DFT results

GePt₄Si (C2/m, #12), gallium atom occupying a silicon lattice site (GaSi), site fraction 1/4 / DFT (PBE) / energy of substitution 0.63 eV
Si₄TaTi₃ (Pmmm, #47), tin atom occupying a tantalum lattice site (SnTa), site fraction 1/4 / DFT-LDA (remark: doubtful: it includes the strain energy of another functional's geometry) / energy of substitution 1.82 eV
PdTeSe (P3m1), C substituting for Se, 1 in 9 / optB88-vdW / energy of substitution 4.47 eV
BiSb₅Se₃Te₆ (P1, #1), cadmium atom occupying an antimony lattice site (CdSb) (site 5 of 5), site fraction 1/10 / optB86b-vdW (remark: doubtful: it includes the strain energy of another functional's geometry) / energy of substitution 0.05 eV
SSe₃W₂ (P3m1, #156), molybdenum atom occupying a tungsten lattice site (MoW) (next to 3 S and 3 Se), site fraction 1/8 / PBE+D3(BJ) / energy of substitution -0.29 eV
C₃Ta₂V (C2/m, #12), lead atom occupying a tantalum lattice site (Pb_Ta), site fraction 1/10 / r2SCAN meta-GGA / energy of substitution 8.19 eV
MgCuO2 (P21/m), Ga substituting for Cu (site 2 of 2), 1 in 8 / rev-vdW-DF2 (remark: doubtful: it includes the strain energy of another functional's geometry) / energy of substitution -2.51 eV
Sc2InN3 (P-3m1), Ge substituting for In, under +3% of biaxial strain in the (0001) plane ({111} on the underlying cubic axes), 1 in 4 / DFT-LDA / energy of substitution 1.32 eV
tetragonal lithium indium oxide, zinc atom occupying a lithium lattice site (ZnLi), site fraction 1/8 / r2SCAN meta-GGA / energy of substitution 2.86 eV
AlN₃Sc₂ (P3̄m1, #164), oxygen atom occupying a nitrogen lattice site (ON) (next to 3 Al and 3 Sc), site fraction 1/12 / DFT (PBEsol) / energy of substitution -2.74 eV
wurtzite gallium arsenide (P6₃mc, #186), scandium atom occupying a gallium lattice site (ScGa), site fraction 1/24 / DFT (PBEsol) / energy of substitution -0.55 eV
Al₂SeTe, lead atom occupying an aluminum lattice site (PbAl) (next to 1 Al and 3 Te) in a sheet, site fraction 1/18 / PET-OMat-S (machine-learned potential) / energy of substitution 1.09 eV
rutile-type silica, silver atom occupying a silicon lattice site (AgSi), site fraction 1/8 / SevenNet-l3i5 (machine-learned potential) / energy of substitution 10.66 eV
AlGaMgO₄ (Imma, #74), antimony atom occupying a magnesium lattice site (SbMg), site fraction 1/4 / DFT (PBEsol) (remark: doubtful: it includes the strain energy of another functional's geometry) / energy of substitution 7.02 eV
CNZr₂ (Pmmm, #47), sulfur atom occupying a nitrogen lattice site (SN), +3% (100) biaxial strain ({110} of the parent cubic lattice), 1 out of 8 replaced / r2SCAN meta-GGA / energy of substitution 1.26 eV
YSc3B8 (P6/mmm), C substituting for B (site 1 of 2), 1 in 16 / DFT-LDA (remark: doubtful: it includes the strain energy of another functional's geometry) / energy of substitution 0.39 eV
alpha-Si3N4 (P31c), Ga substituting for Si (site 1 of 2), 1 in 12 / DFT (PBEsol) / energy of substitution 3.84 eV
HfS₂Se₂Ti (Pm, #6), arsenic atom occupying a selenium lattice site (AsSe) (next to 1 Hf and 2 Ti), site fraction 1/8 / PBE+D3(BJ) / energy of substitution 1.73 eV
Cd₂SeTe (P3m1, #156), phosphorus atom occupying a tellurium lattice site (PTe), site fraction 1/9 / DFT (PBE) (remark: doubtful: it includes the strain energy of another functional's geometry) / energy of substitution 1.55 eV
NiAl2 (P-3m1), Sn substituting for Al, 1 in 18 / DFT (PBEsol) / energy of substitution 0.86 eV
IK₃Mo₂O₇ (P6₃/mmc, #194), niobium atom occupying a molybdenum lattice site (NbMo), site fraction 1/4 / DFT (PBEsol) / energy of substitution 0.00 eV
AsClMg₂ (P3m1, #156), silicon atom occupying an arsenic lattice site (SiAs), ε_biaxial = -1.2%, strain plane (0001) in the ordered-cell basis, doping level 1/9 / DFT (PBEsol) (remark: doubtful) / energy of substitution 2.32 eV
Cr3Si-type trimolybdenum silicide, gallium atom occupying a silicon lattice site (GaSi), site fraction 1/8 / PET-OMat-S (machine-learned potential) / energy of substitution 0.68 eV
lithium thiophosphate (Li₃PS₄) (Fmm2, #42), germanium atom occupying a phosphorus lattice site (GeP), ε_biaxial = -0.75%, strain plane (110) in the ordered-cell basis, doping level 1/4 / r2SCAN meta-GGA (remark: doubtful: it includes the strain energy of another functional's geometry) / energy of substitution 1.41 eV
GaInN₄Sc₂ (P2₁/m, #11), cadmium atom occupying a gallium lattice site (CdGa), site fraction 1/4 / SevenNet-0+D3(BJ) (machine-learned potential) / energy of substitution 1.56 eV
CdSSeZn (Pmm2, #25), phosphorus atom occupying a sulfur lattice site (PS), site fraction 1/8 / MACE-MPA-0+D3(BJ) (machine-learned potential) / energy of substitution 1.56 eV
SSeSn (Cm, #8), phosphorus atom occupying a selenium lattice site (PSe) (site 4 of 4), site fraction 1/8 / r²SCAN+D3(BJ) (remark: doubtful: it includes the strain energy of another functional's geometry) / energy of substitution 2.24 eV
cadmium germanium phosphide chalcopyrite, gold atom occupying a cadmium lattice site (AuCd), site fraction 1/8 / PET-OMAD-S (machine-learned potential) / energy of substitution 0.37 eV
S₃SeSnTa (Pm, #6), antimony atom occupying a tin lattice site (SbSn), site fraction 1/4 / vdW-DF-C09 (remark: doubtful: it includes the strain energy of another functional's geometry) / energy of substitution 0.36 eV
CsCl-type cesium bromide, selenium atom occupying a bromine lattice site (SeBr), site fraction 1/16 / PBE+D3(BJ) (remark: doubtful: it includes the strain energy of another functional's geometry) / energy of substitution 3.25 eV
WMoTe4 (P-6m2), In substituting for W, 1 in 4 / PET-OMat-S (machine-learned potential) (remark: doubtful: it includes the strain energy of another functional's geometry) / energy of substitution 2.01 eV
GeSi5C5Sn (P3m1), Ga substituting for Si (site 1 of 5), 1 in 20 / DFT (PBE) / energy of substitution 0.49 eV